r²SCAN predicts that an O$_8$Ti$_3$V(001) slab (space group Immm) (9.7 Å thin film) has a density of states within about 0.2 eV of the Fermi level of 0.129 states/eV per atom, a spin polarisation near the Fermi level of 99.46 % and a largest spin moment on one atom of 1.479 μB.

rev-vdW-DF2 predicts that InSbSeTe$_2$ (space group R-3m) (remark: doubtful: the gap is so narrow that the bands may be crossed or inverted) has a calculated smallest direct gap of 0.085 eV.